Relaxed structures from a DFT study of the step O-WF5* + H2O → O-WF4(OH)* + HF (earlier: WF6 binds at O-H and loses F as HF) on amorphous InGaZnO4 with 6.9 OH per nm²

They can include metastable forms, forms that only their symmetry keeps from distorting, and reference structures, such as a clean host or a free molecule. Many lattices were held, and may come from another functional. Learned potentials proposed many of the starting structures, and made any amorphous part.

A slab (4 F, 12 Ga, 14 H, 12 In, 56 O, 1 W and 12 Zn atoms), relaxed in r2SCAN+rVV10 with the first 49 atoms held:
111
Lattice="10.829 0 0 0.3179 10.7511 0 0 0 23" pbc="T T F"
H 6.159 1.301 4.788
H 9.985 6.903 4.75
O 6.706 1.677 5.482
H 1.831 8.44 5.487
O 10.09 6.826 5.7
O 8.868 9.608 5.8
H 6.772 5.285 5.884
O 2.513 8.651 6.131
H 3.297 10.146 6.311
O 6.423 4.947 6.713
Zn 3.717 7.121 6.652
Zn 6.086 3.032 6.78
O 2.601 5.678 6.766
Zn 0.766 6.134 6.838
Ga 9.493 8.29 6.821
In 7.698 0.346 6.874
O 3.888 10.652 6.912
O 5.386 7.717 7.192
O 0.259 7.92 7.801
O 4.489 2.702 7.864
Ga 4.83 9.322 7.923
O 7.258 2.042 8.019
O 1.716 3.176 7.993
Zn 1.709 9.127 7.986
H 9.552 5.044 8.146
O 6.345 10.305 8.126
In 2.622 1.39 8.152
O 10.501 5.272 8.197
O 8.415 7.617 8.2
In 3.377 4.463 8.328
In 6.727 6.307 8.395
O 9.246 10.389 8.537
O 0.994 0.127 8.631
O 3.435 8.629 8.993
In 5.629 1.426 9.35
O 4.987 5.459 9.332
Ga 10.218 0.599 9.431
O 8.09 4.944 9.369
O 9.913 2.411 9.484
Zn 8.079 2.971 9.499
In 7.68 9.351 9.533
In 0.573 3.853 9.64
In 10.23 7.105 9.588
O 3.678 0.929 9.87
O 2.184 5.177 9.933
Zn 4.381 7.154 10.131
O 6.287 7.765 10.135
O 6.467 2.804 10.714
Zn 2.419 8.977 10.718
O 0.559 8.516 10.631
O 6.588 0.069 10.747
O 1.528 2.353 10.88
Zn 5.652 4.55 11.027
O 10.401 5.543 10.967
Ga 8.675 4.983 11.191
O 8.762 8.328 11.204
O 9.957 0.352 11.279
Ga 2.888 1.188 11.624
O 3.294 7.317 11.651
Ga 7.113 7.552 11.813
O 8.92 3.306 11.939
Ga 10.286 9.346 11.854
In 2.296 5.442 12.044
O 7.17 5.72 11.992
O 3.029 10.108 12.087
In 10.763 2.172 12.239
In 6.499 1.245 12.378
O 4.28 4.636 12.419
O 4.432 1.679 12.642
O 5.953 8.467 12.921
Zn 4.014 8.577 12.971
O 1.665 1.376 13.246
O 1.008 4.077 13.315
Ga 4.736 3.27 13.541
O 1.219 6.65 13.51
O 10.75 9.665 13.614
Ga 8.4 3.351 13.742
O 6.603 2.939 13.75
H 1.768 7.346 13.948
O 7.276 0.049 13.976
H 6.131 5.925 13.996
Zn 1.835 10.368 13.997
O 9.683 2.067 14.174
O 8.415 7.942 14.213
O 9.159 4.898 14.329
Ga 7.013 9.115 14.277
Zn 9.142 0.301 14.549
Ga 0.229 5.379 14.527
O 2.73 8.717 14.463
F 4.281 6.56 14.838
In 1.624 2.624 14.891
O 6.525 5.922 14.883
Zn 10.308 8.425 15.033
O 3.709 3.203 15.092
Ga 8.452 6.361 15.208
H 3.03 8.528 15.363
H 3.926 3.887 15.75
O 10.274 6.681 15.731
O 1.404 0.75 15.808
O 5.995 8.484 15.75
O 1.008 4.332 15.954
O 9.936 10.043 16.149
W 5.454 6.871 16.341
H 0.634 0.546 16.354
H 0.637 4.438 16.835
F 4.931 5.096 16.846
O 7.438 6.426 16.852
F 3.77 7.571 16.865
H 9.328 9.98 16.89
H 7.708 6.772 17.709
F 5.673 7.227 18.184

A slab (4 F, 12 Ga, 14 H, 12 In, 56 O, 1 W and 12 Zn atoms), relaxed in rev-vdW-DF2 with the first 49 atoms held:
111
Lattice="10.829 0 0 0.3179 10.7511 0 0 0 23" pbc="T T F"
H 6.159 1.301 4.788
H 9.985 6.903 4.75
O 6.706 1.677 5.482
H 1.831 8.44 5.487
O 10.09 6.826 5.7
O 8.868 9.608 5.8
H 6.772 5.285 5.884
O 2.513 8.651 6.131
H 3.297 10.146 6.311
O 6.423 4.947 6.713
Zn 3.717 7.121 6.652
Zn 6.086 3.032 6.78
O 2.601 5.678 6.766
Zn 0.766 6.134 6.838
Ga 9.493 8.29 6.821
In 7.698 0.346 6.874
O 3.888 10.652 6.912
O 5.386 7.717 7.192
O 0.259 7.92 7.801
O 4.489 2.702 7.864
Ga 4.83 9.322 7.923
O 7.258 2.042 8.019
O 1.716 3.176 7.993
Zn 1.709 9.127 7.986
H 9.552 5.044 8.146
O 6.345 10.305 8.126
In 2.622 1.39 8.152
O 10.501 5.272 8.197
O 8.415 7.617 8.2
In 3.377 4.463 8.328
In 6.727 6.307 8.395
O 9.246 10.389 8.537
O 0.994 0.127 8.631
O 3.435 8.629 8.993
In 5.629 1.426 9.35
O 4.987 5.459 9.332
Ga 10.218 0.599 9.431
O 8.09 4.944 9.369
O 9.913 2.411 9.484
Zn 8.079 2.971 9.499
In 7.68 9.351 9.533
In 0.573 3.853 9.64
In 10.23 7.105 9.588
O 3.678 0.929 9.87
O 2.184 5.177 9.933
Zn 4.381 7.154 10.131
O 6.287 7.765 10.135
O 6.467 2.804 10.714
Zn 2.419 8.977 10.718
O 0.553 8.517 10.652
O 6.56 0.052 10.772
O 1.533 2.367 10.934
O 10.411 5.54 10.988
Zn 5.628 4.544 11.057
Ga 8.674 4.977 11.215
O 8.757 8.325 11.238
O 9.949 0.356 11.301
Ga 2.9 1.188 11.656
O 3.293 7.306 11.667
Ga 7.099 7.548 11.834
Ga 10.292 9.346 11.904
O 8.922 3.306 12.005
O 7.161 5.708 12.03
In 2.271 5.43 12.078
O 3.024 10.103 12.104
In 10.771 2.164 12.306
In 6.516 1.233 12.412
O 4.274 4.634 12.473
O 4.442 1.665 12.688
O 5.953 8.441 12.985
Zn 4.012 8.58 12.991
O 1.676 1.365 13.326
O 1.016 4.078 13.401
Ga 4.73 3.261 13.606
O 1.19 6.675 13.552
O 10.739 9.672 13.682
O 6.607 2.922 13.808
Ga 8.405 3.362 13.827
H 1.772 7.357 13.999
O 7.247 0.045 14.065
H 6.124 5.932 14.116
Zn 1.834 10.365 14.105
O 9.694 2.068 14.261
O 9.164 4.904 14.449
O 8.418 7.95 14.359
Ga 6.989 9.098 14.371
O 2.742 8.696 14.513
Zn 9.112 0.305 14.638
Ga 0.249 5.393 14.626
In 1.629 2.614 14.995
O 6.514 5.903 15.016
F 4.24 6.484 14.979
Zn 10.315 8.438 15.135
O 3.739 3.164 15.19
Ga 8.453 6.361 15.354
H 3.052 8.506 15.422
O 5.947 8.467 15.848
O 1.435 0.73 15.931
H 3.962 3.857 15.853
O 10.296 6.69 15.862
O 1.064 4.354 16.067
O 9.994 10.09 16.256
H 0.614 0.522 16.425
W 5.419 6.851 16.478
H 0.64 4.426 16.939
F 4.924 5.066 17.018
O 7.42 6.42 17.002
F 3.72 7.569 16.986
H 9.381 10.015 17.007
H 7.687 6.782 17.865
F 5.64 7.253 18.326

A slab (4 F, 12 Ga, 14 H, 12 In, 56 O, 1 W and 12 Zn atoms), relaxed in PBEsol with the first 49 atoms held:
111
Lattice="10.829 0 0 0.3179 10.7511 0 0 0 23" pbc="T T F"
H 6.159 1.301 4.788
H 9.985 6.903 4.75
O 6.706 1.677 5.482
H 1.831 8.44 5.487
O 10.09 6.826 5.7
O 8.868 9.608 5.8
H 6.772 5.285 5.884
O 2.513 8.651 6.131
H 3.297 10.146 6.311
O 6.423 4.947 6.713
Zn 3.717 7.121 6.652
Zn 6.086 3.032 6.78
O 2.601 5.678 6.766
Zn 0.766 6.134 6.838
Ga 9.493 8.29 6.821
In 7.698 0.346 6.874
O 3.888 10.652 6.912
O 5.386 7.717 7.192
O 0.259 7.92 7.801
O 4.489 2.702 7.864
Ga 4.83 9.322 7.923
O 7.258 2.042 8.019
O 1.716 3.176 7.993
Zn 1.709 9.127 7.986
H 9.552 5.044 8.146
O 6.345 10.305 8.126
In 2.622 1.39 8.152
O 10.501 5.272 8.197
O 8.415 7.617 8.2
In 3.377 4.463 8.328
In 6.727 6.307 8.395
O 9.246 10.389 8.537
O 0.994 0.127 8.631
O 3.435 8.629 8.993
In 5.629 1.426 9.35
O 4.987 5.459 9.332
Ga 10.218 0.599 9.431
O 8.09 4.944 9.369
O 9.913 2.411 9.484
Zn 8.079 2.971 9.499
In 7.68 9.351 9.533
In 0.573 3.853 9.64
In 10.23 7.105 9.588
O 3.678 0.929 9.87
O 2.184 5.177 9.933
Zn 4.381 7.154 10.131
O 6.287 7.765 10.135
O 6.467 2.804 10.714
Zn 2.419 8.977 10.718
O 0.562 8.514 10.631
O 6.573 0.065 10.751
O 1.528 2.348 10.896
Zn 5.655 4.551 11.031
O 10.404 5.542 10.966
Ga 8.678 4.978 11.191
O 8.762 8.325 11.21
O 9.956 0.351 11.281
Ga 2.894 1.178 11.633
O 3.292 7.306 11.647
Ga 7.11 7.543 11.812
Ga 10.295 9.346 11.854
O 8.928 3.314 11.964
O 7.174 5.713 12.005
In 2.303 5.421 12.056
O 3.044 10.095 12.089
In 10.77 2.167 12.26
In 6.504 1.228 12.391
O 4.295 4.632 12.433
O 4.438 1.663 12.654
O 5.958 8.435 12.949
Zn 4.019 8.564 12.962
O 1.673 1.347 13.263
O 1.014 4.052 13.342
Ga 4.742 3.254 13.548
O 1.254 6.614 13.546
O 10.757 9.644 13.619
O 6.61 2.908 13.769
Ga 8.405 3.34 13.77
O 7.271 0.025 14.002
H 6.154 5.938 14.035
H 1.809 7.34 13.974
Zn 1.84 10.348 14.041
O 9.678 2.039 14.181
O 8.433 7.931 14.275
Ga 7.019 9.087 14.306
O 9.171 4.858 14.425
Zn 9.139 0.27 14.534
O 2.725 8.671 14.454
Ga 0.254 5.358 14.57
In 1.648 2.599 14.915
O 6.543 5.908 14.936
F 4.307 6.56 14.874
O 3.736 3.18 15.113
Zn 10.317 8.417 15.052
Ga 8.47 6.346 15.268
H 3.051 8.471 15.358
O 1.422 0.72 15.836
H 3.956 3.884 15.77
O 10.301 6.677 15.767
O 6.02 8.474 15.795
O 1.051 4.309 15.997
O 10.038 10.075 16.149
H 0.572 0.501 16.278
W 5.466 6.86 16.386
H 0.592 4.34 16.853
F 4.9 5.088 16.877
O 7.44 6.398 16.911
F 3.787 7.605 16.889
H 9.442 10.021 16.914
H 7.694 6.758 17.78
F 5.674 7.205 18.237
